Simulation summary

Formula, Symmetry, Method, net magnetic moment μ [μB per atom]
PuNCl, R-3m, r2SCAN+rVV10, 1.33